Simulation summary

We ran r2SCAN on ScPd$_5$Al$_4$ in P4/mmm and found that its imaginary part of the interband dielectric function at 3 eV is 6.0 and its imaginary part of the interband dielectric function at 5 eV is 6.7.
We ran r2SCAN on LaYAu$_2$ in P4/mmm and found that its imaginary part of the interband dielectric function at 0.5 eV is 64, its imaginary part of the interband dielectric function at 0.75 eV is 52, its imaginary part of the interband dielectric function at 1 eV is 32, its imaginary part of the interband dielectric function at 1.25 eV is 18, its imaginary part of the interband dielectric function at 1.5 eV is 12 and its imaginary part of the interband dielectric function at 2 eV is 13.
We ran r2SCAN on Y$_8$PtP$_3$Se$_4$ in R-3m and found that its imaginary part of the interband dielectric function at 3 eV is 7.3 and its imaginary part of the interband dielectric function at 5 eV is 7.6.
When Ta$_3$Ru$_2$Pt in Cmmm is calculated with r2SCAN, the imaginary part of the interband dielectric function at 0.5 eV is 92, the imaginary part of the interband dielectric function at 0.75 eV is 55, the imaginary part of the interband dielectric function at 1 eV is 36, the imaginary part of the interband dielectric function at 1.25 eV is 28, the imaginary part of the interband dielectric function at 1.5 eV is 23 and the imaginary part of the interband dielectric function at 2 eV is 24.
We ran r2SCAN on Cu$_2$HfSi in Cmcm and found that its imaginary part of the interband dielectric function at 0.5 eV is 21, its imaginary part of the interband dielectric function at 0.75 eV is 26, its imaginary part of the interband dielectric function at 1 eV is 27, its imaginary part of the interband dielectric function at 1.25 eV is 25, its imaginary part of the interband dielectric function at 1.5 eV is 23 and its imaginary part of the interband dielectric function at 2 eV is 23.
When YRhIrB$_2$ in I-4m2 is calculated with r2SCAN, the imaginary part of the interband dielectric function at 0.5 eV is 15, the imaginary part of the interband dielectric function at 0.75 eV is 16, the imaginary part of the interband dielectric function at 1 eV is 18, the imaginary part of the interband dielectric function at 1.25 eV is 14, the imaginary part of the interband dielectric function at 1.5 eV is 11 and the imaginary part of the interband dielectric function at 2 eV is 14.
We ran r2SCAN on CuAs in P6$_3$/mmc and found that its imaginary part of the interband dielectric function at 0.5 eV is 97, its imaginary part of the interband dielectric function at 0.75 eV is 51, its imaginary part of the interband dielectric function at 1 eV is 46, its imaginary part of the interband dielectric function at 1.25 eV is 35, its imaginary part of the interband dielectric function at 1.5 eV is 29 and its imaginary part of the interband dielectric function at 2 eV is 15.
When Ti$_2$NiCu in P4/mmm is calculated with r2SCAN, the imaginary part of the interband dielectric function at 0.5 eV is 81, the imaginary part of the interband dielectric function at 0.75 eV is 57, the imaginary part of the interband dielectric function at 1 eV is 34, the imaginary part of the interband dielectric function at 1.25 eV is 20, the imaginary part of the interband dielectric function at 1.5 eV is 14 and the imaginary part of the interband dielectric function at 2 eV is 9.5.